Within r2SCAN+rVV10, Cs2SnAs (Pbcm) is found to have a density of states at the Fermi level of 0.11 per eV per atom. SrCo2GeAs (I4mm) was studied in r2SCAN, where its density of states at the Fermi level equals 0.44 per eV per atom. Ba3InSb2O9 (P-3m1) was studied in r2SCAN, where its density of states at the Fermi level equals 0.049 per eV per atom. ordered YGa1.5Al0.5 (Fmmm) was studied in r2SCAN, where its density of states at the Fermi level equals 0.39 per eV per atom. Within r2SCAN, MgAu3Ga (Pmmn) is found to have a density of states at the Fermi level of 0.32 per eV per atom. Within r2SCAN, La2Ir3AgAs4 (P-4m2) is found to have a density of states at the Fermi level of 0.46 per eV per atom. Sc3ZrC2Te2 (P3m1) was studied in r2SCAN, where its density of states at the Fermi level equals 0.46 per eV per atom. Within r2SCAN, Mg3Ag2 (I4/mmm) is found to have a density of states at the Fermi level of 0.26 per eV per atom. Ba3Ag2Ge4 (C2/m) was studied in r2SCAN, where its density of states at the Fermi level equals 0.55 per eV per atom. TiCr2Ni9 (P4/mmm) was studied in r2SCAN, where its density of states at the Fermi level equals 0.78 per eV per atom. SrPdCuGa2 (I-4m2) was studied in r2SCAN, where its density of states at the Fermi level equals 0.39 per eV per atom. Sr2Pd2Ge (C2/c) was studied in r2SCAN, where its density of states at the Fermi level equals 0.59 per eV per atom. Within r2SCAN, BaSrAu2In2 (P-3m1) is found to have a density of states at the Fermi level of 0.81 per eV per atom. Mg2In6Ga (C2/m) was studied in r2SCAN, where its density of states at the Fermi level equals 0.40 per eV per atom. YRuSb (Pnma) was studied in r2SCAN, where its density of states at the Fermi level equals 0.37 per eV per atom. Within r2SCAN, Ba2Pd6GeTe (C2/m) is found to have a density of states at the Fermi level of 0.33 per eV per atom. Ti3Co2 (P4/mmm) was studied in r2SCAN, where its density of states at the Fermi level equals 0.71 per eV per atom. PbYb2S4 (Pnma) was studied in r2SCAN+rVV10, where its density of states at the Fermi level equals 1.27 per eV per atom. TiIrZn3 (P21/m) was studied in r2SCAN, where its density of states at the Fermi level equals 0.34 per eV per atom. NdAu2Al2 (P4/nmm) was studied in r2SCAN, where its density of states at the Fermi level equals 0.46 per eV per atom. LaNi6Cu6 (Immm) was studied in r2SCAN, where its density of states at the Fermi level equals 0.58 per eV per atom. Within r2SCAN, TaNiP8 (P-31c) is found to have a density of states at the Fermi level of 0.38 per eV per atom. TaCoRhGa (F-43m) was studied in r2SCAN, where its density of states at the Fermi level equals 0.14 per eV per atom. Within r2SCAN, Ti2CoNiRh2Al2 (P-4m2) is found to have a density of states at the Fermi level of 0.53 per eV per atom. ordered TiIn0.75Al0.25 (P4/mmm) was studied in r2SCAN, where its density of states at the Fermi level equals 0.62 per eV per atom. Ca4PdPt2Ag (R-3m) was studied in r2SCAN, where its density of states at the Fermi level equals 0.26 per eV per atom. Within r2SCAN, ScHfAu6 (C2/m) is found to have a density of states at the Fermi level of 0.39 per eV per atom. Within r2SCAN, Ho7Co4InGe12 (P4/m) is found to have a density of states at the Fermi level of 0.42 per eV per atom. Within r2SCAN, Sc5Ga5Al2 (C2/m) is found to have a density of states at the Fermi level of 0.46 per eV per atom. Within r2SCAN, Y2AuGa (Amm2) is found to have a density of states at the Fermi level of 0.58 per eV per atom. Within r2SCAN, Ba3CaRh2O9 (C2/c) is found to have a density of states at the Fermi level of 0.32 per eV per atom. Within r2SCAN, Tb4Ni10Ga21 (C2/m) is found to have a density of states at the Fermi level of 0.28 per eV per atom.